Calculations on interstitial Al in α-quartz GeO2 in P3121 (in the lowest form on its migration path) with HSE06 (remark: a rival form or path lies close; not checked against measurements) yield a relaxation volume in charge state +3 with the Fermi level at the valence band maximum of -3.3 Å^3 and a relaxation volume ΔV_rel of the +3 charge state, Fermi energy at the conduction band edge of 23.6 Å^3.
Calculations on one N2 molecule in amorphous-phase Sc2O3 (lowest-energy interstitial site of one cell, centre 2.39 Å from the nearest pristine host atom, shortest contact with the host N···Sc 2.44 Å) with r2SCAN+rVV10 (remark: not checked against measurements; a learned potential made the glass; for the intact gas, which may also react with the glass) yield a solution energy E_sol (gas-phase reference, negative = bound) of 1.05 eV and a ZPE correction to the solution energy of 0.07 eV.
With RPBE, we obtain for Zn migration by the vacancy mechanism in Ta in Im-3m (path: the lowest for long-range travel, on Ta's site, paired with a vacancy of Ta) a barrier height for migration of 0.83 eV.
Calculations on the reaction Ti(CH3)Cl3* + Al* → Ti(CH3)Cl2* + AlCl* on Al-terminated γ-TiAl(110) precovered with 17.5 Al per nm² (slab area 1.37 × 10⁻¹⁴ cm² per cell) with harmonic transition-state theory on RPBE//rev-vdW-DF2 (remark: only an estimate, as no saddle converged; may be too fast, as any rise to the separated fragments isn't counted) yield a log10(kf/s⁻¹) at 200 °C, per site at unit coverages of 13.0, a log10(kf/s⁻¹) at 300 °C, per site at unit coverages of 12.9 and a log10(kf/s⁻¹) at 400 °C, per site at unit coverages of 12.8.
With HSE06, we obtain for a defect pair of C substituting for O and C substituting for O in ordered Hf0.5Zr0.5O2 in No. 7 (polar orthorhombic phase, Hf and Zr in alternate (001) planes, charge +1, spin 1/2, on the O site with 2 Hf and 2 Zr at a mean 2.19 Å and the O site with 2 Hf and 2 Zr at a mean 2.19 Å, about C1 symmetry, nucleus: O with 2 Hf at 2.05 to 2.12 Å and 1 Zr at 2.06 Å, 2.71 Å from the atom with the most spin) (remark: this charge is never the stable one) a net p-electron spin within the atom's projector augmented-wave sphere of 0.016 electrons.
With rev-vdW-DF2 with HSE06 band edges, we obtain for Sr on Ge's site in Ge4SeS3 in P-1 (an ordered alloy, on the 2i site with 3 S neighbours at a mean 2.44 Å, with the pure elements as reservoirs) (remark: not checked against measurements) a defect formation energy E^f for a mid-gap Fermi level of -3.36 eV and an energetically most favorable charge state, Fermi level halfway between VBM and CBM of 0.00 e.
With rev-vdW-DF2, we obtain for SiFI2* dissociation to SiFI* and I* on Mo/Si-terminated t-MoSi2(110) a Si–I distance in the transition state, breaking bond of 3.80 Å, a ν‡ (magnitude of the imaginary frequency, fixed slab) of 33 cm⁻¹, a net Bader charge of the adsorbate at the transition state of -0.54 e and a zero-point energy correction to the forward activation energy of 0.00 eV.
Calculations on a single Pd adatom on bare α-Al2O3(0001) with r2SCAN+rVV10 yield a nearest-neighbor O distance at the saddle point of the minimum-barrier hop of 2.16 Å, an adatom height at the transition state of the easiest hop, relative to the clean surface's outermost atom of 1.83 Å, a Bader charge at the saddle point for the most favorable hop of -0.04 e and a Hirshfeld spin moment (absolute value) of the diffusing adatom at the top of the lowest hopping barrier of 0.00 Bohr magnetons.
With TASK, we obtain for substitutional carbon (C_O) with additional hydrogen near the a-SiO2/a-InGaZnO4 heterointerface (within non-crystalline InGaZnO4, 2.5 Å from interface no. 2) (remark: one site in one model; a metastable level in HSE06; the glass itself may hold the carrier; the passivant doesn't stay bonded at the defect; includes a wider rearrangement of the stack; an unsure charge correction; the same calculation in HSE06 missed its lab check) a defect level (+7/+6) above EV of a-InGaZnO4 of 2.23 eV.
Calculations on a defect pair of F substituting for O and N substituting for O in HfSiO4 in No. 141 (charge +1, spin 1/2, about Cs symmetry, nucleus: F with 1 Si at 1.66 Å and 2 Hf at 2.31 to 2.61 Å, part of the defect, 2.58 Å from the atom with the most spin) with PBEsol on HSE06 geometries yield a N↑ − N↓ in the atom's Voronoi cell of -0.001 electrons.
Calculations on the gas-phase dissociative ionization e⁻ + Si(NMe2)2(OH) → Si(NMe2)2 + OH⁺ + 2 e⁻ with CCSD(T)//ωB97X-D3(BJ) (remark: not checked against measurements) yield a thermodynamic threshold (T = 0 K) of 16.35 eV.
With detailed balance with unit sticking on r2SCAN+rVV10//rev-vdW-DF2, we obtain for CO on Al/Ru-terminated RuAl(110) (remark: the same calculation in rev-vdW-DF2 missed its lab check on binding energies; the slab's lower magnetic state isn't used) a log₁₀ of the desorption rate coefficient in s⁻¹ at 200 °C of -9.4, a log₁₀ of the desorption rate coefficient in s⁻¹ at 300 °C of -5.1 and a log₁₀ of the desorption rate coefficient in s⁻¹ at 400 °C of -2.1.